When SnPb₂Li₄GeS₄Se₄ (space group P2, #3) is calculated with AM05, the me* is 0.48 mₑ.

We ran r2SCAN meta-GGA on InBiSe₃ (space group Pnma, #62) and found that its me* is 0.40 mₑ.